First-principles data

PBE gives AlGaInN₃ (P3m1, trigonal) (biaxially strained by +1.5% in the (112̄0) plane, cell otherwise fixed) a strain energy Es of 6.785 meV/atom and a mean in-plane stress σ∥ (positive = tensile) of 6.930 GPa.
GFN1-xTB (tight binding) predicts that alpha-Ga₄GeO₈ (shear strain of +4.5% between the [010] and [001] directions) has a strain energy Es of 3.684 meV/atom and a tangential stress of 2.255 GPa.
SevenNet-0 (machine-learned potential) gives LaCu2InO4 (C2/m) (+2% biaxial strain in the (001) plane) a strain energy Es of 4.955 meV/atom and a mean in-plane stress σ∥ (positive = tensile) of 2.464 GPa.
GFN1-xTB (tight binding) gives ordered Ga₁.₅Al₀.₅O₃ (R3, rhombohedral) (+2.4% axial strain along [11̄00] at fixed cross-section) a strain energy Es of 3.910 meV/atom and a uniaxial stress (tension positive) of 4.794 GPa.
PET-OMAD-S+D3(BJ) (machine-learned potential) gives ordered In₀.₂₅Al₀.₅Ga₀.₂₅P₀.₂₅As₀.₇₅ (Pm, monoclinic) (biaxially strained by +1.5% in the (001) plane, cell otherwise fixed) a strain energy Es of 5.221 meV/atom and a mean in-plane stress σ∥ (positive = tensile) of 2.373 GPa.
vdW-DF-cx predicts that an isolated sheet of GeBi₂Te₄ (in-plane εxx = εyy = -1%) has a strain energy Es of 1.252 meV/atom and a mean in-plane 2D stress (positive = tensile) of -0.984 N/m.
WC gives wurtzite ZnS (P63mc) (-1.6% biaxial strain in the (0001) plane) a strain energy Es of 4.418 meV/atom and a mean in-plane stress σ∥ (positive = tensile) of -2.461 GPa.
GFN1-xTB (tight binding) gives CaF2-type NiSi₂ (biaxially strained by +2% in the (001) plane, cell otherwise fixed) a strain energy Es of 6.932 meV/atom and a mean in-plane stress σ∥ (positive = tensile) of 3.433 GPa.
GFN1-xTB (tight binding) gives ordered Ge₀.₃₇₅Si₀.₆₂₅ (P3m1, trigonal) (shear strain of +3.38% between the [11̄00] and [0001] directions) a strain energy Es of 2.474 meV/atom and a tangential stress of 1.027 GPa.
PET-OMAD-S (machine-learned potential) predicts that MoW₂GeSi₅ (Cm, monoclinic) ((001) in-plane biaxial strain of +2%) has a strain energy Es of 16.54 meV/atom and a mean in-plane stress σ∥ (positive = tensile) of 9.289 GPa.
Stillinger-Weber (force field) gives an isolated sheet of MoTe₂ (uniaxial strain of +1.2% parallel to the shortest primitive vector) a strain energy Es of 1.312 meV/atom and a σ2D (uniaxial, tensile positive) of 0.947 N/m.
PET-OMat-S (machine-learned potential) gives Pb2HfTiO6 (P4mm) (+2% biaxial strain in the (001) plane, other dimensions held) a strain energy Es of 10.30 meV/atom and a mean in-plane stress σ∥ (positive = tensile) of 5.632 GPa.
PBE predicts that eta-AuSn4 (Ccce) (-2.25% biaxial strain in the (001) plane, other dimensions held) (remark: doubtful) has a strain energy Es of 10.20 meV/atom.
PET-MAD-S 1.6 (machine-learned potential) gives KHg2 (Imma) (+1.2% uniaxial strain along [100]) a strain energy Es of 0.268 meV/atom and a uniaxial stress (tension positive) of 0.229 GPa.
PET-MAD-S 1.6 (machine-learned potential) gives calcite-type GaBO₃ (R3̄c, rhombohedral) ((0001) in-plane biaxial strain of -1.2%) a strain energy Es of 4.097 meV/atom and a mean in-plane stress σ∥ (positive = tensile) of -6.477 GPa.
r2SCAN predicts that stannite Cu2HgSnSe4 (I-42m) (+3% uniaxial strain along [001]) has a strain energy Es of 2.469 meV/atom and a uniaxial stress (tension positive) of 1.123 GPa.
MACE-MPA-0+D3(BJ) (machine-learned potential) gives ordered Ba₀.₅Sr₀.₅Mg₂Bi₂ (P3̄m1, trigonal) (+2.4% axial strain along [11̄00] at fixed cross-section) a strain energy Es of 3.948 meV/atom and a uniaxial stress (tension positive) of 1.598 GPa.
rigid-ion Morse (force field) gives ZrSi₂O₆ (C222, orthorhombic) ((100) in-plane biaxial strain of -4.5%) a strain energy Es of 29.90 meV/atom and a mean in-plane stress σ∥ (positive = tensile) of -5.723 GPa.
PBE gives matlockite-type SrFCl (P4/nmm) (+2.4% biaxial strain in the (001) plane) a strain energy Es of 4.386 meV/atom and a mean in-plane stress σ∥ (positive = tensile) of 1.363 GPa.
PET-OMAD-S (machine-learned potential) gives Zn₂MgO₃ (P6₃mc, hexagonal) (+2.4% axial strain along [11̄00] at fixed cross-section) a strain energy Es of 4.126 meV/atom and a uniaxial stress (tension positive) of 4.647 GPa.
MACE-MPA-0+D3(BJ) (machine-learned potential) predicts that an isolated sheet of MoSe₂ (in-plane εxx = εyy = -2%) has a strain energy Es of 11.92 meV/atom and a mean in-plane 2D stress (positive = tensile) of -3.274 N/m.
r2SCAN predicts that Si3GeN4SeO (P1) (-0.75% biaxial strain in the (100) plane) has a strain energy Es of 1.715 meV/atom and a mean in-plane stress σ∥ (positive = tensile) of -2.787 GPa.
LDA predicts that SnSSe (P3̄m1, trigonal) ((0001) in-plane biaxial strain of -0.8%) has a strain energy Es of 1.375 meV/atom and a mean in-plane stress σ∥ (positive = tensile) of -1.121 GPa.
LDA predicts that ZrCl₃ (P6₃/mcm, hexagonal) ((0001) in-plane biaxial strain of -0.8%) has a strain energy Es of 0.434 meV/atom and a mean in-plane stress σ∥ (positive = tensile) of -0.377 GPa.
EAM (force field) predicts that W7Mo (C2/m) (-1.2% biaxial strain in the (001) plane) has a strain energy Es of 8.062 meV/atom and a mean in-plane stress σ∥ (positive = tensile) of -6.862 GPa.
PBEsol predicts that LaLuAl2O6 (Imm2) (-1.5% biaxial strain in the (100) plane) has a strain energy Es of 6.979 meV/atom and a mean in-plane stress σ∥ (positive = tensile) of -6.993 GPa.
EAM (force field) gives Al₃Ag (Cmmm, orthorhombic) (uniaxially strained by -0.8% along [010]) a strain energy Es of 0.199 meV/atom and a uniaxial stress (tension positive) of -0.484 GPa.
PBEsol predicts that MnP-type NiSi (Pnma, orthorhombic) (biaxially strained by -3% in the (010) plane, cell otherwise fixed) has a strain energy Es of 27.10 meV/atom and a mean in-plane stress σ∥ (positive = tensile) of -12.81 GPa.
PET-OMAD-S (machine-learned potential) predicts that SnBaO₂ (P4mm, tetragonal) ((001) in-plane biaxial strain of -0.75%) has a strain energy Es of 0.635 meV/atom and a mean in-plane stress σ∥ (positive = tensile) of -0.798 GPa.
PBE+D3(BJ) gives In₂Si₂O₇ (C2/m, monoclinic) ((100) in-plane biaxial strain of +1.5%) a strain energy Es of 3.421 meV/atom and a mean in-plane stress σ∥ (positive = tensile) of 2.929 GPa.
LAK gives an isolated sheet of Sb₂STe₂ (in-plane εxx = εyy = +1.5%) a strain energy Es of 3.337 meV/atom and a mean in-plane 2D stress (positive = tensile) of 1.139 N/m.
PET-OMAD-S (machine-learned potential) gives trigonal Te (P3₁21, trigonal) ((101̄0) in-plane biaxial strain of +0.75%) a strain energy Es of 0.952 meV/atom and a mean in-plane stress σ∥ (positive = tensile) of 0.557 GPa.